Calculated properties

crystal, system, method, remark, "distance from the As atom to its nearest neighbour, Ru (charge +1) [Å]", "distance from the As atom to its nearest neighbour, Ru (charge 0) [Å]"
FeSi-type ruthenium monosilicide, As interstitial (Asᵢ), DD-RSH-CAM, the guest may have taken a host atom's site, 2.40, 2.40